crystal  symmetry  method  m_e* [m₀]
InGaB₂As₄  Amm2, orthorhombic  HSE06 hybrid DFT  0.23
CsRbHgTe  F4̄3m, cubic  TASK  0.42